Relaxed structures from a DFT study of the aqueous cleavage of the In-As bond of InCl2(H2O)-AsH2 (a cluster model of InAs) by H3PO4; 3 further explicit waters

They can include metastable forms and fragments. Learned potentials proposed many of the starting structures.

An intermediate (1 As, 2 Cl, 13 H, 1 In, 8 O and 1 P atoms, singlet), relaxed in B3LYP-D4 in a continuum of water:
26
pbc="F F F"
O -2.008 -2.639 -0.72
In -1.812 1.093 -0.022
Cl -3.857 -0.179 0.499
Cl -1.466 2.211 2.166
As -1.483 2.373 -2.25
O -0.318 -0.501 0.292
P 1.109 -0.566 -0.223
O 1.985 -1.492 0.674
O 1.221 -1.149 -1.647
O 1.762 0.857 -0.289
O 1.706 2.028 2.044
O 2.479 -0.469 2.972
O -0.925 -1.441 -2.912
H -1.327 -0.559 -2.993
H -1.348 -2.143 -0.198
H -2.459 1.44 -2.967
H -0.283 1.498 -2.594
H -2.845 -2.203 -0.479
H 2.179 2.862 2.192
H -1.461 -1.909 -2.219
H 0.755 2.222 2.188
H 2.179 -1.134 1.62
H 1.885 -0.789 3.67
H 2.219 0.468 2.813
H 0.33 -1.248 -2.2
H 1.78 1.369 0.585

An intermediate (1 As, 2 Cl, 13 H, 1 In, 8 O and 1 P atoms, singlet), relaxed in B3LYP-D4 in a continuum of water:
26
pbc="F F F"
O -2.871 -2.501 -1.764
In -1.693 0.914 0.186
Cl -3.68 -0.463 0.655
Cl -1.349 2.027 2.373
As -1.299 2.077 -2.089
O -0.243 -0.688 0.522
P 1.143 -0.88 -0.053
O 2.055 -1.692 0.915
O 1.172 -1.683 -1.37
O 1.816 0.506 -0.363
O 1.806 2.007 1.791
O 2.711 -0.332 2.986
O -0.728 -1.369 -2.96
H -0.916 -0.415 -3.018
H -3.144 -1.952 -1.002
H -0.357 3.095 -1.454
H -2.523 2.971 -1.918
H -2.61 -3.35 -1.373
H 1.825 1.154 0.413
H -1.534 -1.77 -2.535
H 0.873 2.183 2.036
H 2.255 2.867 1.8
H 2.179 -0.542 3.771
H 2.429 0.572 2.711
H 0.367 -1.538 -2.04
H 2.315 -1.198 1.78

An intermediate (1 As, 2 Cl, 13 H, 1 In, 8 O and 1 P atoms, singlet), relaxed in B3LYP-D4 in a continuum of water:
26
pbc="F F F"
O -2.422 -2.803 -1.26
In -2.004 0.631 0.235
Cl -1.712 2.166 2.145
Cl -3.777 -0.901 1.046
As -1.902 1.422 -2.227
O -0.349 -0.655 0.822
P 0.598 -1.538 0.043
O 1.819 -1.953 0.912
O -0.012 -2.905 -0.377
O 1.074 -0.847 -1.273
O 1.49 2.193 1.51
O 1.571 1.643 -1.166
O 2.959 -0.04 2.144
H 3.854 0.126 1.809
H -2.461 -2.23 -2.044
H -3.368 1.848 -2.203
H -2.24 0.015 -2.715
H -2.946 -2.327 -0.583
H 0.555 2.202 1.802
H -0.967 -2.867 -0.753
H 1.857 3.044 1.796
H 2.304 -1.18 1.402
H 1.533 1.912 -0.214
H 0.817 2.088 -1.587
H 2.449 0.787 1.953
H 1.278 0.168 -1.22

The products' complex (1 As, 2 Cl, 13 H, 1 In, 8 O and 1 P atoms, singlet), relaxed in B3LYP-D4 in a continuum of water:
26
pbc="F F F"
O -1.661 -1.571 0.918
In 0.108 -0.6 1.987
Cl 1.447 -2.653 2.153
Cl -0.991 -0.658 4.18
As -0.733 -1.831 -2.397
O 2.586 0.018 -1.779
P 1.745 0.776 -0.65
O 0.902 1.865 -1.437
O 2.733 1.414 0.275
O 0.775 -0.21 -0.021
O -1.045 1.338 1.625
O 1.816 0.737 2.679
O -1.698 1.506 -1.004
H -1.501 -1.68 -0.047
H -1.91 -2.452 1.245
H -0.263 -0.569 -3.104
H 0.647 -2.471 -2.393
H 1.515 1.519 3.171
H -0.088 1.765 -1.334
H -1.359 1.425 0.687
H -2.338 2.159 -1.331
H -1.832 1.438 2.184
H 2.266 1.087 1.854
H -1.177 -2.522 -3.68
H 2.036 -0.482 -2.409
H -1.979 0.649 -1.369
